Simulation summary

LDA predicts that trigonal Zr₂PdAu₃Al₂ intermetallic in P3m1 has a computed E_gap of 0.00 eV.